BaMn2Bi2 (P-3m1, No. 164) by GGA-PBEsol (remark: not the ground state) -> lowest optical phonon at the zone centre (negative if imaginary) 39.22 cm⁻¹
NaYSSe (R3m, No. 160) by PET-OMat-S (machine-learned potential) -> lowest optical phonon at the zone centre (negative if imaginary) 113.7 cm⁻¹, mean lattice thermal conductivity at 300 K 2.979 W/(m K), lattice thermal conductivity across the c axis at 300 K 3.865 W/(m K), lattice thermal conductivity along the c axis at 300 K 1.209 W/(m K), mean lattice thermal conductivity at 300 K with a single isotope of each element 3.009 W/(m K)